Q: What does r2SCAN give for CuCoZr$_4$ [P4/mcc]?
A: The B$_0$ is 113 GPa.

Q: What does r2SCAN give for the (10$\bar{1}$2) facet of ZnMg$_2$O$_3$ [P$\bar{3}$m1]?
A: The E$_{vac}$ − E$_{VBM}$ is 5.21 eV.

Q: What does r2SCAN give for CaSbO$_3$ [R3]?
A: The volumetric mass density is 5.00 g/cm^3, the energy above the lowest-energy combination of other phases is 132 meV atom⁻¹ and the atomization energy per atom is 4.82 eV atom⁻¹.

Q: What does band alignment in G0W0 (on r²SCAN's bands) give for the (011) facet of double perovskite TaLa$_2$NaO$_6$ (remark: about 1.7 eV more on a face of like energy)?
A: The ionisation energy of the most stable surface (G₀W₀) is 5.67 eV and the E$_{vac}$ − E$_{CBM}$ (G0W0, most stable face) is -0.92 eV.